Calculated properties

- Mn$_2$Fe (space group I4/mmm): r²SCAN density of states at the Fermi level 0.72 per eV per atom
- Hf$_2$AgAu (space group Pmma): r²SCAN 400–700 nm absorption cross section per volume of a sphere in water in the small-particle limit 10 μm²/μm³, 700–1350 nm absorption cross section per volume of a sphere in water in the small-particle limit 4.4 μm²/μm³
- CuInTiSe$_3$ (space group P2$_1$/m): r²SCAN density of states at the Fermi level 0.041 per eV per atom
- Lu3TlC (space group Pm-3m): r²SCAN mean atoms-in-molecules (AIM) charge on Lu 1.56 e, mean atoms-in-molecules (AIM) charge on Tl -2.32 e, mean atoms-in-molecules (AIM) charge on C -2.36 e
- LiPuO$_3$ (space group Pnma): HSE06 calculated minimum vertical gap between the valence and conduction bands 2.00 eV
- Fe$_7$RhN$_2$ (space group Fm$\bar{3}$m): r2SCAN+SOC orbital contribution to the Rh magnetic moment with spins oriented along the a axis 0.070 Bohr magnetons, orbital contribution to the N magnetic moment with spins oriented along the a axis 0.003 Bohr magnetons
- RuRh$_6$Pt$_5$ (space group Immm): r²SCAN imaginary part of the dielectric constant due to interband transitions at 3 eV 14, imaginary part of the dielectric constant due to interband transitions at 5 eV 4.1
- rhombohedral Rb3CeBi3S8 (space group No. 166): r2SCAN+rVV10 shifted to the HSE06 gap calculated excess of the optical onset over the energy gap 0.32 eV, optical absorption edge at 10 μm⁻¹ (direct transitions only) 3.19 eV, α$_{dir}$(589 nm) 0.00 per μm, photovoltaic efficiency limit of a 0.5 μm film from direct optical transitions 11.9 %
- Rh$_2$VTe$_6$ (space group C2/m): r2SCAN+rVV10 V/N 25.7 Å³ per atom
- Ta$_3$NbCr$_8$ (space group P3m1): r²SCAN modulus of rigidity (G) 84.6 GPa, Young's modulus E 229 GPa, Poisson ratio 0.35, calculated density 10.6 g/cc, bulk modulus 255 GPa, A^U 0.13
- CaCo2Si (space group R-3m): r²SCAN unscreened Drude plasma energy 4.30 eV, unscreened plasma energy (minimum over polarisation directions) 0.68 eV, energy of the lowest plasmon mode 13.71 eV, total solar absorptance of an opaque surface 49 %, fraction of daylight transmitted by a 10-nm-thick film 34 %, width of the energy range where the principal components of Re ε differ in sign 0.65 eV
- BiNi$_2$Te$_2$ (space group P6$_3$/mmc): r2SCAN+rVV10 mean atoms-in-molecules (AIM) charge on Bi 0.40 e, mean atoms-in-molecules (AIM) charge on Ni -0.07 e, mean atoms-in-molecules (AIM) charge on Te -0.13 e